Simulation summary

formula	case	theory	remark	reaction energy (to separated products), optimal site found [eV]	energy of reaction to the adsorbed products, desorption energy not included [eV]
Si₀.₅Ge₀.₅(100) (2×1) reconstruction with one Cl on each atom of the dimers	etch step (*Si)SiCl3 → *SiCl + SiCl2(g) (SiCl2 leaving; once the site has reacted with 2 Cl2), surface area of 1.22 nm² per cell	RPBE//r²SCAN+rVV10	not checked against measurements; includes the strain of a crowded layer; one random arrangement of the alloy	-0.84	0.02